compound, space group, case, functional, remark, result
amorphous SiO2 with 4.1 OH/nm², -, "reaction O-[C3H9Si]* + Ta(NMe2)5 → O-Ta(NMe2)4* + [C3H9Si]NMe2 (Ta(NMe2)5 = pentakis(dimethylamido)tantalum) at a full inhibitor layer of (dimethylamino)trimethylsilane (bound by SiMe3(NMe2) + H* → SiC3H9* + C2H7N; 2.8 per nm²), less one molecule per cell,, surface cell area 1.45 nm²", optB88-vdW//r2SCAN+rVV10, not checked against measurements; a higher saddle may lie on the way; one patch of a glass that a learned potential made; the slab has a lower form, energy of the transition state with respect to the separated reactants 1.93 eV; activation energy Ea referenced to the adsorbed state 2.93 eV
monoclinic IGZO, P2/m, "H_i-V_Zn pair, no cation disorder, net spin moment per supercell 1 μB in charge state +2 and 0 μB in charge state +1", DFT (r2SCAN), one charge would lose its carrier to a band; from an extrapolated curve; such values missed their lab check, "structural relaxation energy of the q = +2 state from the atomic positions of the q = +1 state 0.62 eV; Huang–Rhys factor in charge state +2, starting from the geometry of charge state +1 20"